RPBE//rev-vdW-DF2 predicts that the reaction RhCl(CO)* → Rh(CO)* + Cl* on Al/Rh-terminated RhAl(110) (remark: this method puts whole depositions too far uphill) has a reaction energy with each species adsorbed separately of 0.24 eV.